r2SCAN + SOC + Boltzmann transport with a constant mean free path gives SrPdTl2 (Cmcm) (r2SCAN-relaxed structure, a < c < b) (remark: the same calculation in r2SCAN missed its lab check; a component's sign depends on the scattering that is assumed) a low-field Hall coefficient R0 for H ∥ a at T = 295 K of -5.52 ×10⁻¹⁰ m³/C, an ordinary RH (B ∥ b, B → 0, 295 K) of 1.45 ×10⁻¹⁰ m³/C, a low-field ordinary Hall coefficient RH at 295 K for B ∥ c of -1.92 ×10⁻¹⁰ m³/C and an ordinary RH at 295 K (low-field limit, directional average, negative if electron-like) of -2.00 ×10⁻¹⁰ m³/C.
HSE06 + Boltzmann transport with a constant relaxation time predicts that Y2Ni2Ga (Immm) (r2SCAN-optimized geometry with lattice parameters a < b < c) (remark: the same calculation in r2SCAN missed its lab check on Hall coefficients for a constant mean free path; a component's sign depends on the scattering that is assumed; so anisotropic that a polycrystal's value can lie far from the mean) has a low-field Hall coefficient R0 for H ∥ a at T = 295 K of -4.04 ×10⁻¹⁰ m³/C, an ordinary RH (B ∥ b, B → 0, 295 K) of 3.91 ×10⁻¹⁰ m³/C, a low-field ordinary Hall coefficient RH at 295 K for B ∥ c of 3.43 ×10⁻¹⁰ m³/C and an ordinary RH at 295 K (low-field limit, directional average, negative if electron-like) of 1.10 ×10⁻¹⁰ m³/C.
r2SCAN + SOC + Boltzmann transport with a constant relaxation time gives HfRuSi (P-62m) (r2SCAN-relaxed structure) (remark: the same calculation in r2SCAN missed its lab check on Hall coefficients for a constant mean free path; so anisotropic that a polycrystal's value can lie far from the mean) a low-field Hall coefficient R0 for H ∥ a at T = 295 K of -0.481 ×10⁻¹⁰ m³/C, a low-field ordinary Hall coefficient RH at 295 K for B ∥ c of -9.38 ×10⁻¹⁰ m³/C and an ordinary RH at 295 K (low-field limit, directional average, negative if electron-like) of -3.45 ×10⁻¹⁰ m³/C.
r2SCAN + SOC + Boltzmann transport with a constant relaxation time predicts that SrAg5 (P6/mmm) (r2SCAN structure) (remark: the same calculation in r2SCAN missed its lab check on Hall coefficients for a constant mean free path) has a low-field Hall coefficient R0 for H ∥ a at T = 295 K of -0.844 ×10⁻¹⁰ m³/C, a low-field ordinary Hall coefficient RH at 295 K for B ∥ c of -2.70 ×10⁻¹⁰ m³/C and an ordinary RH at 295 K (low-field limit, directional average, negative if electron-like) of -1.46 ×10⁻¹⁰ m³/C.
HSE06 + Boltzmann transport with a constant mean free path gives TlCu2S2 (I4/mmm) (r2SCAN-relaxed structure) (remark: the same calculation in r2SCAN missed its lab check; so anisotropic that a polycrystal's value can lie far from the mean) a low-field Hall coefficient R0 for H ∥ a at T = 295 K of 4.06 ×10⁻¹⁰ m³/C, a low-field ordinary Hall coefficient RH at 295 K for B ∥ c of 4.47 ×10⁻¹⁰ m³/C and an ordinary RH at 295 K (low-field limit, directional average, negative if electron-like) of 4.20 ×10⁻¹⁰ m³/C.
HSE06 + Boltzmann transport with a constant mean free path predicts that ZrNiAl-type LaPdSn (r2SCAN-relaxed structure) (remark: the same calculation in r2SCAN missed its lab check; so anisotropic that a polycrystal's value can lie far from the mean) has a low-field Hall coefficient R0 for H ∥ a at T = 295 K of 5.24 ×10⁻¹⁰ m³/C, a low-field ordinary Hall coefficient RH at 295 K for B ∥ c of -36.8 ×10⁻¹⁰ m³/C and an ordinary RH at 295 K (low-field limit, directional average, negative if electron-like) of -8.77 ×10⁻¹⁰ m³/C.
LAK + Boltzmann transport with a constant relaxation time gives Lu3SnC (Pm-3m) (r2SCAN-relaxed structure) (remark: the same calculation in r2SCAN missed its lab check on Hall coefficients for a constant mean free path) a normal Hall coefficient at 295 K (low field, negative for n-type conduction) of -6.63 ×10⁻¹⁰ m³/C.
LAK + Boltzmann transport with a constant relaxation time gives LuZn12 (I4/mmm) (r2SCAN structure) (remark: the same calculation in r2SCAN missed its lab check on Hall coefficients for a constant mean free path; the mean Hall coefficient's sign depends on the scattering that is assumed) a low-field Hall coefficient R0 for H ∥ a at T = 295 K of -2.59 ×10⁻¹⁰ m³/C, a low-field ordinary Hall coefficient RH at 295 K for B ∥ c of 1.39 ×10⁻¹⁰ m³/C and an ordinary RH at 295 K (low-field limit, directional average, negative if electron-like) of -1.26 ×10⁻¹⁰ m³/C.
LAK + Boltzmann transport with a constant relaxation time predicts that CsCl-type YAg (r2SCAN-relaxed structure) (remark: the same calculation in r2SCAN missed its lab check on Hall coefficients for a constant mean free path) has a normal Hall coefficient at 295 K (low field, negative for n-type conduction) of 0.819 ×10⁻¹⁰ m³/C.
HSE06 + Boltzmann transport with a constant mean free path gives ε-Au3In (r2SCAN-relaxed structure, a < c < b) (remark: the same calculation in r2SCAN missed its lab check; the mean Hall coefficient's sign depends on the scattering that is assumed) a low-field Hall coefficient R0 for H ∥ a at T = 295 K of -0.183 ×10⁻¹⁰ m³/C, an ordinary RH (B ∥ b, B → 0, 295 K) of 1.02 ×10⁻¹⁰ m³/C, a low-field ordinary Hall coefficient RH at 295 K for B ∥ c of 0.685 ×10⁻¹⁰ m³/C and an ordinary RH at 295 K (low-field limit, directional average, negative if electron-like) of 0.509 ×10⁻¹⁰ m³/C.
r2SCAN + SOC + Boltzmann transport with a constant mean free path predicts that Nb5Ni4P4 (I4/m) (r2SCAN-relaxed structure) (remark: the same calculation in r2SCAN missed its lab check; a component's sign depends on the scattering that is assumed) has a low-field Hall coefficient R0 for H ∥ a at T = 295 K of 1.38 ×10⁻¹⁰ m³/C, a low-field ordinary Hall coefficient RH at 295 K for B ∥ c of 2.38 ×10⁻¹⁰ m³/C and an ordinary RH at 295 K (low-field limit, directional average, negative if electron-like) of 1.71 ×10⁻¹⁰ m³/C.
HSE06 + Boltzmann transport with a constant relaxation time gives β-Mn-type Mo3Al2C (r2SCAN-relaxed structure) (remark: the same calculation in r2SCAN missed its lab check on Hall coefficients for a constant mean free path) a normal Hall coefficient at 295 K (low field, negative for n-type conduction) of 11.7 ×10⁻¹⁰ m³/C.
r2SCAN + Boltzmann transport with a constant mean free path gives Ca5Pt3 (I4/mcm) (r2SCAN-relaxed structure) (remark: this method missed its lab check; the bands' parts of the mean Hall coefficient nearly cancel, so unequal scattering could change even its sign) a low-field Hall coefficient R0 for H ∥ a at T = 295 K of 0.564 ×10⁻¹⁰ m³/C, a low-field ordinary Hall coefficient RH at 295 K for B ∥ c of 0.651 ×10⁻¹⁰ m³/C and an ordinary RH at 295 K (low-field limit, directional average, negative if electron-like) of 0.593 ×10⁻¹⁰ m³/C.
r2SCAN + Boltzmann transport with a constant mean free path gives antifluorite Ir2P (r2SCAN-relaxed structure) (remark: this method missed its lab check; the lattice has imaginary phonons at 295 K in one or more functionals) a normal Hall coefficient at 295 K (low field, negative for n-type conduction) of 2.25 ×10⁻¹⁰ m³/C.
LAK + Boltzmann transport with a constant relaxation time predicts that Y5Pt3 (P6_3/mcm) (r2SCAN-relaxed structure) (remark: the same calculation in r2SCAN missed its lab check on Hall coefficients for a constant mean free path; the mean Hall coefficient's sign depends on the scattering that is assumed; so anisotropic that a polycrystal's value can lie far from the mean) has a low-field Hall coefficient R0 for H ∥ a at T = 295 K of 0.935 ×10⁻¹⁰ m³/C, a low-field ordinary Hall coefficient RH at 295 K for B ∥ c of -1.54 ×10⁻¹⁰ m³/C and an ordinary RH at 295 K (low-field limit, directional average, negative if electron-like) of 0.110 ×10⁻¹⁰ m³/C.
LAK + Boltzmann transport with a constant relaxation time predicts that Sc4Rh7Ge6 (Im-3m) (r2SCAN-relaxed structure) (remark: the same calculation in r2SCAN missed its lab check on Hall coefficients for a constant mean free path) has a normal Hall coefficient at 295 K (low field, negative for n-type conduction) of 1.42 ×10⁻¹⁰ m³/C.
LAK + Boltzmann transport with a constant mean free path predicts that Sr3Ag2 (R-3) (r2SCAN-relaxed structure) (remark: the same calculation in r2SCAN missed its lab check) has a low-field Hall coefficient R0 for H ∥ a at T = 295 K of -1.59 ×10⁻¹⁰ m³/C, a low-field ordinary Hall coefficient RH at 295 K for B ∥ c of -2.42 ×10⁻¹⁰ m³/C and an ordinary RH at 295 K (low-field limit, directional average, negative if electron-like) of -1.87 ×10⁻¹⁰ m³/C.
HSE06 + Boltzmann transport with a constant mean free path predicts that NbReSi (Ima2) (r2SCAN-optimized geometry with lattice parameters c < a < b) (remark: the same calculation in r2SCAN missed its lab check; the mean Hall coefficient's sign depends on the scattering that is assumed) has a low-field Hall coefficient R0 for H ∥ a at T = 295 K of 7.46 ×10⁻¹⁰ m³/C, an ordinary RH (B ∥ b, B → 0, 295 K) of -14.2 ×10⁻¹⁰ m³/C, a low-field ordinary Hall coefficient RH at 295 K for B ∥ c of 3.81 ×10⁻¹⁰ m³/C and an ordinary RH at 295 K (low-field limit, directional average, negative if electron-like) of -0.961 ×10⁻¹⁰ m³/C.
PBEsol + Boltzmann transport with a constant mean free path gives V (Im-3m) (r2SCAN structure) (remark: the same calculation in r2SCAN missed its lab check) a normal Hall coefficient at 295 K (low field, negative for n-type conduction) of 0.686 ×10⁻¹⁰ m³/C.
PBEsol + Boltzmann transport with a constant mean free path predicts that tetragonal Mo2B (r2SCAN-relaxed structure) (remark: the same calculation in r2SCAN missed its lab check; the lattice has imaginary phonons at 295 K in one or more functionals) has a low-field Hall coefficient R0 for H ∥ a at T = 295 K of -1.31 ×10⁻¹⁰ m³/C, a low-field ordinary Hall coefficient RH at 295 K for B ∥ c of -0.068 ×10⁻¹⁰ m³/C and an ordinary RH at 295 K (low-field limit, directional average, negative if electron-like) of -0.900 ×10⁻¹⁰ m³/C.
HSE06 + Boltzmann transport with a constant mean free path gives Ca5Au4 (P21/c) (r2SCAN structure, axes c < a < b) (remark: the same calculation in r2SCAN missed its lab check) an ordinary RH at 295 K (low-field limit, directional average, negative if electron-like) of -0.951 ×10⁻¹⁰ m³/C.
r2SCAN + Boltzmann transport with a constant mean free path gives kotulskite (PdTe) (P6_3/mmc) (r2SCAN-relaxed structure) (remark: this method missed its lab check; the mean Hall coefficient's sign depends on the scattering that is assumed; the bands' parts of the mean Hall coefficient nearly cancel, so unequal scattering could change even its sign) a low-field Hall coefficient R0 for H ∥ a at T = 295 K of -0.330 ×10⁻¹⁰ m³/C, a low-field ordinary Hall coefficient RH at 295 K for B ∥ c of -3.34 ×10⁻¹⁰ m³/C and an ordinary RH at 295 K (low-field limit, directional average, negative if electron-like) of -1.33 ×10⁻¹⁰ m³/C.
PBEsol + Boltzmann transport with a constant mean free path predicts that TiBe (Pm-3m) (r2SCAN-relaxed structure) (remark: the same calculation in r2SCAN missed its lab check) has a normal Hall coefficient at 295 K (low field, negative for n-type conduction) of 16.6 ×10⁻¹⁰ m³/C.
PBEsol + Boltzmann transport with a constant relaxation time predicts that CrB-type VB (Cmcm) (r2SCAN-optimized geometry with lattice parameters c < a < b) (remark: the same calculation in r2SCAN missed its lab check on Hall coefficients for a constant mean free path) has a low-field Hall coefficient R0 for H ∥ a at T = 295 K of -6.00 ×10⁻¹⁰ m³/C, an ordinary RH (B ∥ b, B → 0, 295 K) of -3.08 ×10⁻¹⁰ m³/C, a low-field ordinary Hall coefficient RH at 295 K for B ∥ c of -9.08 ×10⁻¹⁰ m³/C and an ordinary RH at 295 K (low-field limit, directional average, negative if electron-like) of -6.05 ×10⁻¹⁰ m³/C.